[r2SCAN+rVV10 shifted to the HSE06 gap] CsRb2Br3 [Immm]: E_onset (direct absorption, α = 1/μm) = 5.53 eV, theoretical E_onset − E_g = 0.02 eV, E_onset (direct absorption, α = 10/μm) = 6.35 eV, α_direct at λ = 589 nm = 0.00 per μm, η_max of an ideal 0.5 μm thick solar cell (direct transitions only) = 0.0 %
[r2SCAN shifted to the HSE06 gap] CsGa2H3P2O10 [P21/c]: E_onset (direct absorption, α = 1/μm) = 7.43 eV, theoretical E_onset − E_g = 0.89 eV, E_onset (direct absorption, α = 10/μm) = 8.30 eV, α_direct at λ = 589 nm = 0.00 per μm, η_max of an ideal 0.5 μm thick solar cell (direct transitions only) = 0.0 %